r2SCAN predicts that rock-salt InP has a density of 5.84 g/cm³, an energy above competing phases of 277 meV/atom, a cohesive energy of 2.99 eV/atom and a states at Fermi level of 0.56 per eV per atom. When InP (F-43m) is measured, the cohesive energy is 3.36 eV per atom (atomisation enthalpy). When InP (cubic, F-43m) is measured, the density is 4.81 g/cm³ (300 K).
r2SCAN gives AsCrTi (P6̄2m) a density of 6.49 g/cm³, an energy above competing phases of 80 meV/atom, a cohesive energy of 4.29 eV/atom and a states at Fermi level of 0.67 per eV per atom.
r2SCAN predicts that BeCs₂O₂ (P2₁/c) has a density of 4.59 g/cm³, an energy above competing phases of -22 meV/atom and a cohesive energy of 4.13 eV/atom.
r2SCAN predicts that AgPtSn₂Sr₂ (Pmc2₁) has a density of 7.70 g/cm³, an energy above competing phases of 38 meV/atom, a cohesive energy of 3.83 eV/atom and a states at Fermi level of 0.49 per eV per atom.
r2SCAN predicts that Zn4BeS5 (I-4m2) has a density of 3.87 g/cm³, an energy above competing phases of 22 meV/atom and a cohesive energy of 3.45 eV/atom.
r2SCAN predicts that Mg₄SSe₂Te (I4̄2m) has a density of 3.19 g/cm³ and a cohesive energy of 3.53 eV/atom.
r2SCAN gives w-BN (P6₃mc) a density of 3.49 g/cm³, an energy above competing phases of 78 meV/atom and a cohesive energy of 6.79 eV/atom. When it is measured, the density is 3.49 g/cm³ (wurtzite, calculated from X-ray data). When BN (phase not stated) is measured, the cohesive energy is 309 kcal/mol.
r²SCAN+rVV10 predicts that As₃Cd₂Ge₂P (C2) has a density of 5.37 g/cm³, an energy above competing phases of 2 meV/atom and a cohesive energy of 3.08 eV/atom.
r²SCAN+U gives F₆MnNb (Fm3̄m) a density of 3.17 g/cm³ and an energy above competing phases of 7 meV/atom.
r2SCAN gives MgNa₂Sn (P6₃/mmc) a density of 2.86 g/cm³, an energy above competing phases of -39 meV/atom and a cohesive energy of 2.06 eV/atom.
r2SCAN gives SiTaW (Pnma) a density of 14.13 g/cm³, an energy above competing phases of 62 meV/atom, a cohesive energy of 7.25 eV/atom and a states at Fermi level of 0.53 per eV per atom.
r2SCAN predicts that famatinite Cu3SbS4 (I-42m) has a density of 4.73 g/cm³, an energy above competing phases of 15 meV/atom and a cohesive energy of 3.56 eV/atom. In the lab, Cu3SbS4 (I-42m) shows a density of 4.635 g/cm³ (famatinite, 300 K).
r²SCAN+rVV10 gives half-Heusler BiLaPd a density of 9.23 g/cm³, an energy above competing phases of -83 meV/atom and a cohesive energy of 4.83 eV/atom.
OFR2 predicts that Ni₃Zn (I4/mmm) has a density of 9.21 g/cm³ and a states at Fermi level of 1.20 per eV per atom.
r2SCAN gives Ca₃Ni₂O₇ (Cmc2₁) a density of 4.48 g/cm³, an energy above competing phases of 61 meV/atom and a cohesive energy of 5.03 eV/atom.
r2SCAN gives CrO₄Ti (P2₁/c) a density of 4.58 g/cm³, an energy above competing phases of 52 meV/atom and a cohesive energy of 5.95 eV/atom.
r2SCAN gives GeO₆Si₂ (C2) a density of 3.21 g/cm³, an energy above competing phases of 29 meV/atom and a cohesive energy of 5.95 eV/atom.
r2SCAN predicts that B₁₂H₁₂Rb₂ (Fm3̄) has a density of 1.63 g/cm³, an energy above competing phases of -112 meV/atom and a cohesive energy of 4.41 eV/atom.
r2SCAN gives CaTe (Pm-3m) a density of 4.63 g/cm³, an energy above competing phases of 361 meV/atom and a cohesive energy of 3.74 eV/atom. Measurements on CaTe (B1, Fm-3m) find a density of 4.33 g/cm³. Measurements on CaTe (Fm-3m) find a cohesive energy of 662 kJ/mol (heats of formation).
r²SCAN+U gives InO₅V₂ (Cmcm) a density of 5.08 g/cm³, an energy above competing phases of 50 meV/atom and a states at Fermi level of 0.20 per eV per atom.
r2SCAN gives CrO₆PdTi (P4₂nm) a density of 5.49 g/cm³, an energy above competing phases of 42 meV/atom and a cohesive energy of 5.19 eV/atom.
r2SCAN predicts that AlFH₄Rb₂ (P4/mmm) has a density of 2.59 g/cm³, an energy above competing phases of 35 meV/atom and a cohesive energy of 2.84 eV/atom.
r²SCAN+U predicts that MnSb2O6 (P-31m) has a density of 5.96 g/cm³ and an energy above competing phases of 27 meV/atom.
r2SCAN gives CoNi₄ (I4/mmm) a density of 9.26 g/cm³, an energy above competing phases of 8 meV/atom, a cohesive energy of 4.67 eV/atom and a states at Fermi level of 1.03 per eV per atom.
r2SCAN predicts that AlF₆Na₃ (Immm) has a density of 2.84 g/cm³, an energy above competing phases of 68 meV/atom and a cohesive energy of 4.54 eV/atom. As measured, AlF6Na3 (cryolite, P21/c) has a density of 3 g/cm³ (specific gravity, rounded).
r2SCAN predicts that Fe₅Ir (P6̄2m) has a density of 10.28 g/cm³, an energy above competing phases of 189 meV/atom, a cohesive energy of 5.01 eV/atom and a states at Fermi level of 0.62 per eV per atom.
r2SCAN predicts that Al₆FeRh₅ (P3̄m1) has a density of 7.83 g/cm³, an energy above competing phases of 5 meV/atom, a cohesive energy of 5.46 eV/atom and a states at Fermi level of 0.15 per eV per atom.
r2SCAN predicts that CoCu₈ (P3̄m1) has a density of 9.19 g/cm³, an energy above competing phases of 32 meV/atom, a cohesive energy of 3.95 eV/atom and a states at Fermi level of 0.36 per eV per atom.
r2SCAN gives delta-MoN (P6₃mc) a density of 9.09 g/cm³, a cohesive energy of 5.72 eV/atom and a states at Fermi level of 0.34 per eV per atom. When MoN (hexagonal) is measured, the density is 9.2 g/cm³ (298 K).
r²SCAN+rVV10 predicts that HgSnTe₄Tl₂ (I4̄2m) has a density of 7.90 g/cm³, an energy above competing phases of -17 meV/atom and a cohesive energy of 2.66 eV/atom.
r2SCAN predicts that Al₈Cu₄Dy (I4/mmm) has a density of 5.41 g/cm³, an energy above competing phases of -8 meV/atom and a states at Fermi level of 0.25 per eV per atom.
r²SCAN+U predicts that Cu2NiSiO5 (C2/m) has a density of 4.82 g/cm³ and an energy above competing phases of 42 meV/atom.